Computed values

Calculations on perovskite SrZrO₃ with 4 Sr replaced by Ca in a supercell of 8 formula units (one quasi-random cell, stress-free, space group Pm) with r2SCAN+rVV10 (remark: not checked against measurements) yield a normalised weight w_O at the valence band edge of 0.94, a relative contribution of Zr orbitals to the CB edge of 0.85, a relative contribution of O orbitals to the CB edge of 0.08 and a relative contribution of Sr orbitals to the CB edge of 0.05.

With r2SCAN+rVV10, we obtain for TiO₂:Mg,F (rutile, 1 Mg_Ti + 2 F_O in 8 f.u.) (most stable of the configurations tested, unstressed C2/m structure) (remark: not checked against measurements) a normalised weight w_O at the valence band edge of 0.94, a relative contribution of Ti orbitals to the CB edge of 0.93 and a relative contribution of O orbitals to the CB edge of 0.06.

With r2SCAN+rVV10, we obtain for anatase-type TiO₂ (biaxially strained (112) film, ε = -1%, space group C2/c) (remark: not checked against measurements) a normalised weight w_O at the valence band edge of 0.97 and a relative contribution of Ti orbitals to the CB edge of 0.98.

With r2SCAN+rVV10, we obtain for perovskite-phase CaTiO₃ with 1 gallium and 1 niobium co-substituted for titanium in every 8 formula units (stress-free P1 structure, lowest-energy arrangement identified) (remark: not checked against measurements) a normalised weight w_O at the valence band edge of 0.94, a relative contribution of Ti orbitals to the CB edge of 0.75, a relative contribution of Nb orbitals to the CB edge of 0.18 and a relative contribution of O orbitals to the CB edge of 0.05.

With r2SCAN+rVV10, we obtain for anatase TiO2 with 1 Sr for Ti and 2 Ta for Ti in 16 formula units (lowest arrangement found, stress-free, space group C2) (remark: not checked against measurements) a normalised weight w_O at the valence band edge of 0.97 and a relative contribution of Ti orbitals to the CB edge of 0.92.

With r2SCAN+rVV10, we obtain for perovskite CaTiO3 ((001) film at +3% biaxial strain, space group Pmn21) (remark: not checked against measurements) a normalised weight w_O at the valence band edge of 0.96, a relative contribution of Ti orbitals to the CB edge of 0.90 and a relative contribution of O orbitals to the CB edge of 0.09.

With r2SCAN+rVV10, we obtain for a rutile cell of 8 TiO₂ formula units in which 2 Y and 1 W occupy Ti sites (most stable arrangement identified, unstressed, Imm2 (No. 44)) (remark: not checked against measurements) a normalised weight w_O at the valence band edge of 0.97, a relative contribution of Ti orbitals to the CB edge of 0.93 and a relative contribution of O orbitals to the CB edge of 0.05.

Calculations on perovskite SrTiO3 with 1 Ba for Sr in 4 formula units ((111) film at -2% biaxial strain, space group Pm) with r2SCAN+rVV10 (remark: not checked against measurements; for one orientation of the dopants) yield a normalised weight w_O at the valence band edge of 0.99 and a relative contribution of Ti orbitals to the CB edge of 0.93.

Calculations on rutile TiO2 with 2 Al for Ti and 1 O vacancy in 8 formula units (lowest arrangement found, (001) film at -1% biaxial strain, space group Cm) with r2SCAN+rVV10 (remark: not checked against measurements) yield a normalised weight w_O at the valence band edge of 0.98, a relative contribution of Ti orbitals to the CB edge of 0.89 and a relative contribution of O orbitals to the CB edge of 0.09.

Calculations on Ruddlesden-Popper Sr3Ti2O7 with 1 Ba for Sr in 2 formula units (stress-free, space group Cmmm) with r2SCAN+rVV10 (remark: not checked against measurements) yield a normalised weight w_O at the valence band edge of 0.98 and a relative contribution of Ti orbitals to the CB edge of 0.95.

With r2SCAN+rVV10, we obtain for SrSnO₃ perovskite (biaxially strained (111) film, ε = +2%, space group P21/c) (remark: not checked against measurements) a normalised weight w_O at the valence band edge of 0.95, a relative contribution of O orbitals to the CB edge of 0.51 and a relative contribution of Sn orbitals to the CB edge of 0.45.

With r2SCAN+rVV10, we obtain for TiO₂ (anatase, 8 f.u.) with Ti partially replaced by 2 Ga and 2 Ta (most stable of the configurations tested, unstressed C2/m structure) (remark: not checked against measurements) a normalised weight w_O at the valence band edge of 0.97 and a relative contribution of Ti orbitals to the CB edge of 0.98.